DFT results

compound  space group  system  theory  ionization potential [eV]
YScInN3  Pmmn  (010) surface, 11.8 Å film  GGA-PBEsol  3.91
Cd2HgSe2Te  P3m1  (11-20) surface, 8.8 Å film  r²SCAN  5.62